First-principles data

When the reaction Zr* + 4 F* + 3 Ga(NMe2)3(g) → ZrF(NMe2)3(g) + 3 GaF(NMe2)2(g) at the added Zr atom (originally bonded to 6 F) on β-ZrF4(100) slab with one ZrF4 unit added (1.54 nm² supercell) is calculated with HSE06-D3(BJ)//r2SCAN+rVV10 (remark: r2SCAN+rVV10 missed its lab check on which materials etch), the overall reaction energy per atom removed is 2.94 eV.
When CO on an initially clean (110) surface of RuO2 (molecularly adsorbed at 0.85 per nm²) is calculated with r2SCAN+rVV10 (remark: the slab's magnetism is unchecked; the slab's magnetism is probably much exaggerated), the net Bader charge on the adsorbate is -0.09 e, the work function change on adsorption is 0.20 eV and the magnitude of the adsorbate's Hirshfeld spin moment is 0.00 μB.
When a W atom (in C10H24N3W; bonded to 3 N, and to 3 O of the surface) of the adsorbed product of the step O-H* + W(NtBu)2(NMe2)2 → O-W(NtBu)2(NMe2)* + HNMe2 on hydroxylated (0001) surface of α-Al2O3 with a bridging OH density of 15.3 nm⁻² (0.73 nm⁻² coverage) is calculated with r2SCAN ΔSCF on r2SCAN+rVV10 geometries (remark: its lab check passed, but had no case like this; its calibration, in a metal, may not carry over; the product may have lower forms; less sure for a transition metal in a compound), the core-level W 4f7/2 binding energy (from the vacuum level of the adsorbate-free surface, calibrated to one measured line) is 37.16 eV.
We ran HSE06-D3(BJ)//r2SCAN+rVV10 on the etch step (*Si)GeCl3 → *SiCl + GeCl2(g) (GeCl2 leaving; once the site has reacted with 2 Cl2) on Cl-covered Si0.5Ge0.5(100) surface (2×1, 1 Cl on each dimer atom) (at the Ge that starts bonded to Cl at 2.18, Cl at 2.18, Cl at 2.20, Cl at 2.77 and Si at 2.53 Å, whose 2.18 Å bond breaks, whose 2.53 Å bond breaks, 1.22 nm² cell) (remark: includes the strain of a crowded layer; its k-points omit Γ, so the gap may be too wide; one random arrangement of the alloy) and found that its calculated gap of the thin slab with its surface states (before the step) is 1.97 eV, its highest occupied level of the slab (before the step, relative to vacuum) is -6.87 eV, its lowest unoccupied level of the slab (before the step, relative to vacuum) is -4.90 eV and its calculated gap of the thin slab with its surface states (at the transition state) is 1.83 eV.
When an Al atom (bonded to 3 N, and to O of the surface) of intact adsorbed Al(NEt2)3 on OH-terminated α-cristobalite SiO2(101) bearing 4.9 single Si–OH groups per square nanometer (0.61 nm⁻² coverage) is calculated with r2SCAN ΔSCF on r2SCAN+rVV10 geometries (remark: its lab check passed, but had no case like this; its calibration, in a metal, may not carry over; at best metastable, as a reacted form is lower), the core-level Al 2p3/2 binding energy (from the vacuum level of the adsorbate-free surface, calibrated to one measured line) is 79.07 eV.
We ran LAK on r2SCAN geometries on a Ga atom (bonded to 4 O; to 5 O without the defect; 2.28 Å from the defect) at an O vacancy (charge +2; the missing O was bonded to 2 Ga and 1 Zn; nearest metals Ga at 2.3 Å, Zn at 2.3 Å, Ga at 2.4 Å, Ga at 3.1 Å and Ga at 3.4 Å) in a-Ga-Zn-O (cation ratio Ga:Zn = 2:1) (remark: such values missed their lab check; a learned potential made the glass) and found that its quadrupole coupling C_Q of ⁷¹Ga is -19.7 MHz.
We ran PBE0-D3(BJ)//ωB97X-D3(BJ) on the gas-phase dissociative ionization e⁻ + Ir(NMe2) → Ir + NMe2⁺ (rearranged) + 2 e⁻ (remark: not checked against measurements) and found that its thermochemical threshold energy at 0 K is 8.61 eV.
We ran HSE06 on N on O's site next to Ti on Hf's site in monoclinic HfO2 (P21/c) (charge +2, spin 1/2, on the O site with 3 Hf at a mean 2.08 Å, about C1 symmetry, nucleus: Hf with 7 O at 2.02 to 2.25 Å, 3.04 Å from the atom with the most spin) (remark: hardly checked against measurements for such a metal; the isotropic part lacks core polarization) and found that its isotropic ¹⁷⁷Hf hyperfine coupling a is 29.5 MHz and its axial ¹⁷⁷Hf hyperfine coupling b (A∥ = a + 2b) is 2.80 MHz.